First-principles data

Within PET-MAD-S 1.6 (machine-learned potential), the (001) surface of KZrF5 in Immm (9.1 Å film) is found to have a surface energy of 0.2 J/m2.
Within HSE06 hybrid DFT, the (11-20) surface of TlCdSbBr6 in P312 (14.3 Å film) is found to have a calculated band gap of 3.8 eV.
Mg24B47C in R32, rhombohedral was studied in vdW-DF2, where its density of states within about 0.4 eV of the Fermi level equals 0.214 states/eV per atom.
a Ca2Mg3La(110) slab in P4/mmm, tetragonal (11.0 Å thick layer) was studied in HSE12s, where its work function equals 3.0 eV.
Within DFT (PBEsol), a Zr dopant on a Hf site (Zr_Hf) (site 1 of 2) in Hf2TiN3 in P21/m, monoclinic (12.5% Zr doping) is found to have a density of states within about 0.4 eV of the Fermi level of 0.357 states/eV per atom.
A Ge dopant on a Ga site (Ge_Ga) in Ga4NPAs2 in I-42m, tetragonal (1 out of 16) was studied in SevenNet-l3i5 (machine-learned potential), where its substitution energy equals 0.8 eV.
Within SCAN+rVV10, a Co dopant on an Al site (Co_Al) (site 2 of 2) in D022 NbAl3 (1 out of 27) (remark: doubtful) is found to have a net spin moment of the cell of 3.194 μB.
a Zr6C5(110) slab in C2/m, monoclinic (9.5 Å thick layer) was studied in DFT-LDA, where its density of states within about 0.2 eV of the Fermi level equals 0.388 states/eV per atom.
LaAuO in P4/nmm, tetragonal was studied in MACE-MPA-0+D3(BJ) (machine-learned potential), where its bulk modulus equals 102 GPa.
Within r2SCAN+D3(BJ), a 2D sheet of Hf2ZrTi2S10 in C2/m, monoclinic (1-layer) is found to have an electron affinity of 5.6 eV.
Within DFT (PBEsol), an IrCo(001) slab in I41/amd, tetragonal (7.4 Å thick layer) is found to have a density of states within about 0.2 eV of the Fermi level of 1.634 states/eV per atom, a spin polarisation near the Fermi level of -9.46 % and a largest spin moment on one atom of 1.447 μB.
a Mg2AuSn(110) slab in P4/mmm, tetragonal (11.5 Å thick layer) was studied in HSE06 hybrid DFT (remark: doubtful: it includes the strain energy of another functional's geometry), where its surface energy equals 0.7 J/m2.
Within SOGGA, a W5Ir4Ni(110) slab in P4/mmm, tetragonal (7.7 Å thick layer) is found to have a work function of 4.8 eV.
Within HISS, Na3ErCl6 in P21/c, monoclinic is found to have a magnetic moment of 0.3 μB/atom.
Within HSE12, a GaP(001) slab in P42/mnm, tetragonal (7.7 Å thick layer) is found to have a calculated smallest direct gap of 2.648 eV. In the lab, bulk GaP (F-43m) shows a smallest direct gap of 2.78 eV (298 K, at zone centre).
Na2TlPS4 in I-42m, tetragonal was studied in HSE06 hybrid DFT, where its lattice constant a equals 7.055 Å, its lattice constant c equals 8.158 Å, its density equals 3.350 g/cm³, its mean distance to the nearest neighbour equals 2.394 Å and its shortest distance between two atoms equals 2.048 Å.